Calculated properties

- gaseous ZrH, name: zirconium monohydride: r2SCAN-D4//ωB97X-D3(BJ) (remark: not checked against measurements; a ground state's spin is unsure) vertical ionization potential 6.81 eV, adiabatic ionization energy 6.80 eV, vertical first electron affinity 0.59 eV, adiabatic electron affinity EA_ad 0.61 eV
- gaseous PH2I, name: iodophosphine: PBE0-D3(BJ)//ωB97X-D3(BJ) vertical ionization potential 9.24 eV
- gaseous SnEtCl2, name: dichloro(ethyl)tin: r2SCAN-D4//ωB97X-D3(BJ) (remark: not checked against measurements) vertical ionization potential 8.46 eV, adiabatic ionization energy 7.74 eV, vertical first electron affinity 2.26 eV, adiabatic electron affinity EA_ad 2.92 eV, vertical photodetachment energy of the anion 3.23 eV
- gaseous Ru(C6H6)(C4H6), name: (benzene)(butadiene)ruthenium: PBE0-D3(BJ)//ωB97X-D3(BJ) (remark: not checked against measurements) vertical ionization potential 6.83 eV, adiabatic ionization energy 6.30 eV
- gaseous HfCp2Cl2, name: dichlorobis(cyclopentadienyl)hafnium: ωB97M-V//ωB97X-D3(BJ) (remark: not checked against measurements) vertical ionization potential 8.74 eV, adiabatic ionization energy 8.43 eV, vertical first electron affinity 0.13 eV, adiabatic electron affinity EA_ad 0.59 eV, vertical photodetachment energy of the anion 0.90 eV
- gaseous ReOCl2, name: dichlorooxorhenium: PBE0-D3(BJ)//ωB97X-D3(BJ) (remark: not checked against measurements) vertical ionization potential 9.01 eV, vertical first electron affinity 1.75 eV, adiabatic electron affinity EA_ad 1.86 eV, vertical photodetachment energy of the anion 1.99 eV
- gaseous Pd(hfac), name: (hexafluoroacetylacetonato)palladium: B2GP-PLYP-D3(BJ)//ωB97X-D3(BJ) (remark: not checked against measurements) vertical ionization potential 9.47 eV, adiabatic ionization energy 8.83 eV, vertical first electron affinity 1.72 eV, adiabatic electron affinity EA_ad 1.93 eV, vertical photodetachment energy of the anion 2.77 eV
- gaseous SnCl(OEt), name: chloro(ethoxo)tin: B2GP-PLYP-D3(BJ)//ωB97X-D3(BJ) (remark: not checked against measurements; an electronic state is unsure) vertical ionization potential 10.15 eV
- gaseous Ga(iPr)3, name: triisopropylgallium: PBE0-D3(BJ)//ωB97X-D3(BJ) vertical ionization potential 8.01 eV
- gaseous GaMe(vinyl), name: methyl(vinyl)gallium: CCSD(T)//ωB97X-D3(BJ) (remark: not checked against measurements) vertical ionization potential 7.08 eV, adiabatic ionization energy 6.02 eV, vertical first electron affinity 0.72 eV, adiabatic electron affinity EA_ad 1.20 eV, vertical photodetachment energy of the anion 1.53 eV
- gaseous TaCl5(thf), name: pentachloro(tetrahydrofuran)tantalum: B2GP-PLYP-D3(BJ)//ωB97X-D3(BJ) (remark: not checked against measurements) vertical ionization potential 10.12 eV, adiabatic ionization energy 9.43 eV, vertical first electron affinity 1.77 eV, adiabatic electron affinity EA_ad 2.07 eV, vertical photodetachment energy of the anion 2.30 eV
- gaseous TiF2(OH), name: difluoro(hydroxo)titanium: ωB97M-V//ωB97X-D3(BJ) (remark: not checked against measurements) vertical ionization potential 9.09 eV, adiabatic ionization energy 8.72 eV, vertical first electron affinity 0.52 eV, adiabatic electron affinity EA_ad 0.70 eV, vertical photodetachment energy of the anion 1.08 eV
- gaseous SeEtF, name: ethylfluoroselenium: CCSD(T)//ωB97X-D3(BJ) (remark: not checked against measurements) vertical ionization potential 8.99 eV, adiabatic ionization energy 8.88 eV, adiabatic electron affinity EA_ad 0.81 eV, vertical photodetachment energy of the anion 2.33 eV
- gaseous AlH2(AsH3), name: (arsine)dihydridoaluminium: CCSD(T)//ωB97X-D3(BJ) (remark: not checked against measurements) vertical ionization potential 6.69 eV, adiabatic ionization energy 5.91 eV, vertical first electron affinity 0.54 eV, adiabatic electron affinity EA_ad 0.96 eV, vertical photodetachment energy of the anion 1.27 eV
- gaseous SiEtF3, name: ethyltrifluorosilane: CCSD(T)//ωB97X-D3(BJ) (remark: not checked against measurements) vertical ionization potential 12.20 eV, adiabatic ionization energy 10.91 eV
- gaseous TaH2Cl2, name: dichlorodihydridotantalum: B2GP-PLYP-D3(BJ)//ωB97X-D3(BJ) (remark: not checked against measurements) vertical ionization potential 7.88 eV, adiabatic ionization energy 7.65 eV, vertical first electron affinity 0.99 eV, adiabatic electron affinity EA_ad 1.29 eV, vertical photodetachment energy of the anion 1.71 eV